Formula; Space group; Case; Method; Remark; Result
pre-reaction complex of the gas-phase protolysis W(NH2)2Br3 + NH3 → W(NH2)3Br2 + HBr; -; doublet; PBE0-D3(BJ)//ωB97X-D3(BJ); "not checked against measurements; strong spin-orbit coupling is left out"; enthalpy minus the summed enthalpies of the isolated reactants, all at 298 K -98.5 kJ mol⁻¹
amorphous In-Ga-Zn-O (In:Ga:Zn = 1:2:1); -; "O atom (bonded to 1 In, 2 Ga and 1 Zn; 3.87 Å from the defect) at an O vacancy with one H 2.4 Å away (charge -1; as H on metal; the missing O was bonded to 3 Ga; the metals nearest to the vacant site are Ga at 1.4 Å, Zn at 2.0 Å, Ga at 2.3 Å, Zn at 3.0 Å and Ga at 3.2 Å)"; DFT (r2SCAN); "not checked against measurements; a learned potential made the glass; metals trap two of the electrons, and in HSE06 such forms are almost never as stable as charge +1; without the cell's charged background, about 0.2 eV higher per unit of positive charge; with the core hole its sign may differ"; "initial-state oxygen 1s core-electron binding energy minus its mean value in the film without defects -0.19 eV; initial-state O 1s core-level binding energy shift relative to the same atom in the defect-free structure 0.04 eV"
the gas-phase dissociative electron attachment e⁻ + WF4(NH2) → WF3(NH2)⁻ + F; -; -; CCSD(T)//ωB97X-D3(BJ); not checked against measurements; thermochemical threshold at 0 K 3.77 eV
conversion of adsorbed Ru(acac)3 into adsorbed Ru(CH3C(O)CHC(CH2)O)(acac)2 plus adsorbed H on Ru(10-15) covered beforehand with 10.6 B per nm²; -; 1.69 nm² cell, acac: acetylacetonate; rev-vdW-DF2; "this method missed its lab check on clean surfaces' barriers; the surface itself rearranges; the program warned about an electronic state; the search may have missed a lower arrangement of the layer"; activation barrier relative to the adsorbed reactant 0.46 eV
BH2 adsorbed on Rh(111) with an F precoverage of 11.9 nm⁻²; -; 1.01 nm² cell; RPBE//rev-vdW-DF2; the same calculation in rev-vdW-DF2 missed its lab check on clean surfaces; "formation energy relative to BH3(g) and H2(g) -0.27 eV; change in E_ads with respect to the pristine surface (positive = less strongly bound) 1.56 eV"
alpha-quartz SiO2; P3221; C on O's site next to S on O's site, in its lowest form at each charge; hybrid DFT (HSE06); "the supercell may bias an open shell's anisotropy; not checked against measurements"; "strain derivative of the defect formation energy, dE_f/dε, for biaxial tension in the (001) plane, q = +1, EF at the VBM 39 meV/%; strain derivative of the defect formation energy for uniaxial stress along [100] (tensile strain positive), charge state +1, EF at the VBM, minimum over defect orientations -28 meV/%; max ∂E_form/∂ε for [100] uniaxial stress, tension positive, maximum taken over orientations, charge state q = +1, εF = VBM 47 meV/%"
iridium oxide; P4_2/mnm; V_O–Ar complex; PBEsol on rescaled r²SCAN geometries; not checked against measurements; "base-10 logarithm of the number of vacancies per host atom needed to bind half of the argon atoms at 100 °C -50.2; base-10 logarithm of the number of vacancies per host atom needed to bind half of the argon atoms at 400 °C -28.2; base-10 logarithm of the number of vacancies per host atom needed to bind half of the argon atoms at 800 °C -18.0"
clean (010) face of orthorhombic NiSi (Pnma, shortest axis b); -; C atom (bonded to H and 2 C, and to Si of the surface) of intact adsorbed pyrrole, coverage 0.89 per nm²; RPBE ΔSCF on r²SCAN+rVV10 geometries; "not checked against measurements; the thin slab distorts; the surface is metastable, as it has a lower form"; core-level C 1s binding-energy shift (relative to C bonded to H and 2 C in gaseous pyrrole, after adding the adsorbate-free surface's work function) -0.74 eV
amorphous Ga-Zn oxide (Ga:Zn = 1:5); -; "Zn atom (bonded to 4 O; 3.24 Å from the defect) at an O vacancy (charge +2; the missing O was bonded to 1 Ga and 2 Zn; nearest metals Ga at 2.4 Å, Zn at 2.7 Å, Zn at 2.7 Å, Zn at 2.7 Å and Zn at 2.8 Å)"; LAK on r²SCAN geometries; "such values missed their lab check; a learned potential made the glass"; QCC C_Q for Zn-67 -9.7 MHz
GaSb (F-43m) with Mg replacing 1.56% of the Ga atoms (2.7×10²⁰ cm⁻³); -; periodic array of neutral dopants, at the undoped r2SCAN+rVV10 lattice, no spin-orbit coupling; DFT (r2SCAN); not checked against measurements; "energy of the VBM above the Fermi level for the undoped host at the same hole concentration, assuming rigid bands 0.163 eV; D(EF) for rigid bands of the pure host at matched hole density 2.6e+21 per eV per cm³"
baddeleyite (zirconia); -; Cr(Zr) defect, charge 0, spin 1, about C1 symmetry, nucleus: Zr with 7 O at 2.04 to 2.28 Å, 3.1 Å from the atom with the most spin; hybrid DFT (HSE06); -; "atomic spin population (Voronoi partitioning) 0.004 electrons; site-projected net spin of s character (PAW sphere) 0.003 electrons; p-projected spin magnetization within the atom's PAW sphere 0.001 electrons; integrated d spin density inside the atomic PAW sphere 0.002 electrons"
amorphous In-Ga-Zn oxide (In:Ga:Zn = 2:1:3); -; "O atom (bonded to 2 Ga and 1 Zn; 1.63 Å from the defect) at an O vacancy holding two H (charge +2; as one H on metal and a hydroxyl; the missing O was bonded to 1 Ga and 3 Zn; nearest metals Zn at 1.9 Å, Zn at 2.0 Å, Zn at 2.3 Å, Ga at 3.1 Å and Zn at 3.4 Å)"; HSE06 on r²SCAN geometries; "such values missed their lab check; a learned potential made the glass"; ¹⁷O QCC (C_Q) 3.93 MHz